Calculated properties

When the reaction Hf(OiPr)4 → Hf(OiPr)3* + OiPr* (Hf(OiPr)4 = tetraisopropoxohafnium) at a full inhibitor layer of acetylacetone (enol) (bound by Hacac → C5H7O2* + ½ H2; 2.7 per nm²) on clean (111) surface of copper (1.48 nm² supercell, gas pressure 10 Pa) is calculated with transition-state theory on optB88-vdW//r2SCAN+rVV10 (remark: not checked against measurements; an unconfirmed saddle; the inhibitors move aside, over an unknown barrier; with estimated vibrations), the kB T² d ln k/dT for the reaction from the adsorbed state at 250 °C is 0.49 eV, the log10 k_fwd (k_fwd in s⁻¹, adsorbed reactant) at 250 °C is 8.3 and the log10(r_fwd / s⁻¹) per site at 250 °C, reverse reaction neglected is 3.5.